First-principles data

Task: estimate the MACE-MPA-0 (machine-learned potential) result for Vac_Nb⁰ (site 2 of 6) in Nb14RuPt (space group Cmmm) (32-atom cell, from the pure elements).
Answer: E_f 2.9 eV

Q: What does r2SCAN meta-GGA give for P_Se (site 1 of 2) in ordered PbSe0.5Te0.5 (space group P4/mmm) (1 in 6) (remark: doubtful)?
A: The total magnetic moment per cell is 0.437 μB and the largest atomic spin magnetic moment is 0.164 μB.

Q: What does DFT-LDA give for a two-dimensional crystal of MoReS4 (space group C2/m) (1 layer)?
A: The mean density of states in a window of roughly ±0.2 eV centred on EF is 0.359 states/eV per atom.

Q: What does HSE06 hybrid DFT give for Mn_Ta (3-fold site) in hexagonal perovskite Ba5Ta4O15 (1 in 4)?
A: The total magnetic moment per cell is 2 μB and the largest atomic spin magnetic moment is 2.319 μB.

Q: What does BEEF-vdW give for Pb_In in Ni3InSn2 (space group P6/mmm) (1 in 6)?
A: The mean density of states in a window of roughly ±0.4 eV centred on EF is 0.495 states/eV per atom.

Q: What does r2SCAN meta-GGA give for S_F (2-fold site) in YCoF5 (space group C2/c) (1 in 20)?
A: The total magnetic moment per cell is 13 μB and the largest atomic spin magnetic moment is 2.750 μB.

Q: What does r2SCAN+rVV10 give for the Sn2NiF6 (10-10) surface (space group P-3) (15.2 Å film) (remark: doubtful: it includes the strain energy of another functional's geometry)?
A: The surface energy γ is 0.1 J m-2.

Q: What does r2SCAN meta-GGA give for the (10-10) surface of Ti5Ta (space group P-62m) (8.7 Å film) (remark: doubtful: the cells may differ in a second way, such as a distortion that only some of them made, so their differences needn't come from the stated change)?
A: The mean density of states in a window of roughly ±0.2 eV centred on EF is 1.560 states/eV per atom.

Q: What does SevenNet-l3i5 (machine-learned potential) give for BaAg2VSe2S2 (space group C2)?
A: The maximum zone-centre vibrational frequency of the computational cell is 379.1 1/cm and the formation energy referenced to the I222 phases of BaAg2VS4 and BaAg2VSe4 is 3.514 meV per atom.

Q: What does r2SCAN meta-GGA give for Y3GeC (space group Pm-3m)?
A: The Poisson's ratio (Hill) is 0.195, the longitudinal sound speed in the polycrystalline material is 5.813 km/s, the aggregate shear-wave velocity VS is 3.578 km/s and the Debye temperature from elastic wave velocities is 417.9 K.

Q: What does rev-vdW-DF2 give for a sheet of Hf3S4Se2 (space group P31m) (1 layer)?
A: The computed Eg^dir is 1.760 eV.

Task: estimate the DFT (PBEsol) result for the (010) surface of Hf2Se3 (space group P21/m) (3.7 Å film).
Answer: workfunction 4.4 eV